We ran DFT-r2SCAN on AlGa₂Hf (I4/mmm) and found that its closest Ga–Ga contact distance is 2.76 Å and its shortest Hf–Al distance is 2.76 Å.
We ran r2SCAN+rVV10 on Ag₂Bi₂K₃Rb (Pm) and found that its electron DOS effective mass is 0.23 m₀, its N_c at 300 K is 2.7e+18 cm^-3, its energy offset of the second conduction band from the first is 0.17 eV, its hole eff. mass is 2.3 m₀, its hole DOS effective mass is 2.8 m₀ and its effective density of states in the valence band at 300 K is 1.2e+20 cm^-3.
We ran DFT-r2SCAN on CGe₂NNb₄ (P3̄m1) and found that its real dielectric function ε_1(633 nm) is -5.4 and its imaginary relative permittivity (2nk) at 633 nm is 23.
When K₃O₆Rb₂W (C2/m) is calculated with DFT-r2SCAN, the atomic volume is 18.2 A^3/atom.
When Ru₂ScTa (P4/mmm) is calculated with DFT-r2SCAN, the unscreened plasma frequency is 3.66 eV, the RMS Fermi velocity is 6.70 ×10⁵ m/s, the electrical resistivity times electron MFP is 25.4 ×10⁻¹⁶ Ω m², the lowest Drude plasma frequency is 3.30 eV, the largest principal value of ω_p is 3.84 eV and the resistivity–mean free path product along the best axis is 23.6 ×10⁻¹⁶ Ω m².
We ran DFT-r2SCAN on PdRh₃Sn₄Sr₂ (P4̄m2) and found that its bare intraband plasma frequency ħω_p is 4.07 eV, its unscreened plasma energy (minimum over polarisation directions) is 2.68 eV, its lowest-energy plasmon is 11.62 eV, its −ε′/ε″ (633 nm) is 0.68, its opaque-surface solar absorptance α_sol is 36 % and its luminous transmittance T_lum for a 10 nm thin film is 43 %.
When WPt8Zn2 (C2/m) is calculated with DFT-r2SCAN, the bare intraband plasma frequency ħω_p is 2.78 eV, the unscreened plasma energy (minimum over polarisation directions) is 2.38 eV, the opaque-surface solar absorptance α_sol is 35 %, the luminous transmittance T_lum for a 10 nm thin film is 11 %, the bandwidth of hyperbolic dispersion is 0.00 eV and the average interband ε₂ between 800 and 2500 nm is 52.
When CuFe₂Rh (P4/mmm) is calculated with DFT-r2SCAN, the density of states at the Fermi level is 0.58 per eV per atom.
We ran DFT-r2SCAN on Mn₂Ni₉W (P4/mmm) and found that its maximum spin moment within an atomic sphere is 3.67 μ_B.
When La₆S₃Se₂Si (C2/m) is calculated with r2SCAN+rVV10, the bulk modulus B is 77 GPa.
When BrFr₆H₅ (C2/m) is calculated with r2SCAN+rVV10, the occupation n_1s per H atom is 1.6, the occupied H 1s band centre relative to the VBM is -0.49 eV, the occupation n_4p per Br atom is 5.8 and the occupied Br 4p band centre relative to the VBM is -2.56 eV.
We ran r2SCAN+rVV10 shifted to the HSE06 gap on AuCaSeTe₂Y (Cmcm) and found that its long-wavelength refractive index is 3.07, its ε_∞ is 9.43, its n(589 nm) is 3.67, its birefringence Δn at long wavelengths is 0.165, its birefringence (λ = 589 nm) is 0.230 and its direct-transition absorption onset at α = 1 × 10⁴ cm⁻¹ is 1.76 eV.